Computed values

crystal; space group; case; functional; VBM depth below vacuum [eV]
MgZn3S3Se(010) surface; Cm; 9.7 Å thick film; PBE+D3; 6.1
SnSi3; R3m; (11-20) surface, 8.1 Å film, hydrogen-capped; HSE06 hybrid DFT; 5.1